{"compound": "MgFe4(PO4)4", "space_group": "P-1", "method": "HSE", "calculated electronic band gap [eV]": 1.27}